First-principles data

| crystal | case | functional | remark | result |
|---|---|---|---|---|
| shorted parallel-plate capacitor made of (0001)-oriented WZ GaN and (111)-oriented, titanium-terminated TiN electrodes | 8 cation planes thick, rock-salt TiN strained to fit the film, abrupt single-domain model, planes counted from the interface that the polarization points away from | r2SCAN+rVV10 | not checked against measurements; the electrode is strained by up to 6.6% | avg. cation Bader charge, cation plane no. 7 1.27 e; avg. cation Bader charge, cation plane no. 8 0.88 e |
| short-circuited TiN(111)/Pca2_1-Hf<sub>0.5</sub>Zr<sub>0.5</sub>O<sub>2</sub>(001)/TiN(111) heterostructure with each electrode terminated by its Ti plane | 8 cation planes thick, ordered alloy, rock-salt TiN strained to fit the film, abrupt single-domain model, polarization counted from cubic fluorite, with 1/6 O removed for each outermost cation at its top interface, polarized toward the top interface, planes counted from the interface that the polarization points away from | r2SCAN+rVV10 | not checked against measurements | avg. cation Bader charge, cation plane no. 7 2.63 e; avg. cation Bader charge, cation plane no. 8 1.75 e |
| shorted parallel-plate capacitor made of (0001)-oriented WZ AlN and (100)-oriented, oxygen-terminated IrO<sub>2</sub> electrodes | 8 cation planes thick, rutile IrO2 strained to fit the film, single domain, planes counted from the interface that the polarization points away from | r2SCAN+rVV10 | not checked against measurements; an electrode reconstructed; an interface reacted | avg. cation Bader charge, cation plane no. 7 2.40 e; avg. cation Bader charge, cation plane no. 8 2.37 e |
| polar tetragonal (P4mm) KNbO<sub>3</sub>(001) slab between the (001) faces of two short-circuited gold electrodes | 17 cation planes thick, ending in KO, fcc Au strained to fit the film, abrupt single-domain model, planes counted from the interface that the polarization points away from | r2SCAN+rVV10 | not checked against measurements | avg. cation Bader charge, cation plane no. 7 0.83 e; avg. cation Bader charge, cation plane no. 8 2.86 e; avg. cation Bader charge, cation plane no. 9 0.83 e; avg. cation Bader charge, cation plane no. 10 2.86 e; avg. cation Bader charge, cation plane no. 11 0.83 e; avg. cation Bader charge, cation plane no. 12 2.86 e |